* rhombohedral TiSn₃S₈ in R3̄m, no. 166: MACE-MPA-0 (machine-learned potential) (remark: without LO-TO splitting) highest-frequency Γ mode without LO–TO splitting 320 1/cm
* tetragonal MnZn₃ in P4/mmm, no. 123, +0.8% biaxial strain in the (001) plane: GGA-PBEsol out-of-plane strain ε_⊥ for the (001) orientation -0.841 %